Simulation summary

formula & system & functional & remark & result \\
\hline
Hf0.5Zr0.5O2/SiO2 on Si(001) & O atom (bonded to 2 Si at 1.67 Å with an angle of 164°; 2.7 Å from the defect's centre; 2.8 Å into the amorphous SiO2 from the Si/SiO2 interface at the channel's lower face) at interstitial H (charge +1; 2.8 Å into the amorphous SiO2 from the SiO2/Hf0.5Zr0.5O2 interface nearest the channel's lower face) in a stack & HSE06 & one small model of the interface & intrinsic-atomic-orbital (IAO) charge of O (ground state) -0.90 e \\
the aqueous cleavage of the Si-Si bond of SiH3-SiH3 (a cluster model of silicon) by OH⁻ & 1 further explicit water, etchant at 1 mol/L, associative path & PBE0-D3(BJ)/SMD//B3LYP-D4 & this method missed its lab check; with so few waters the barrier may be far off & Gibbs energy barrier at 25 °C (largest rise from the reactants or any minimum reached first) 37.8 kJ/mol; log10 of the Eyring rate per bond in s⁻¹ (25 °C, 1 mol/L of etchant) 6.2 \\